Calculations on ordered In0.5Ga0.5N [No. 156] with PET-MAD-S 1.6+D3(BJ) (machine-learned potential) yield a volume of 13.3 Å^3/atom.

With PET-MAD-S 1.6 (machine-learned potential), we obtain for W2MoSi5Ge [No. 5] a ΔEf of -0.22 eV/atom.

Calculations on a gallium-on-silicon substitution (GaSi) in Mg2GeSiO6 [No. 146] (1-in-4 replacement) with PBE yield a unit cell dimension a of 4.941 Å, a unit cell dimension c of 13.87 Å, a mean dopant–neighbour distance over the 6 closest atoms of 1.995 Å and a relative change in volume per atom of 2.143 %.

Calculations on ordered In0.8Ga0.2Bi (100) [No. 119] (4.8 Å thick layer) with PBE yield an electron affinity of 3.86 eV.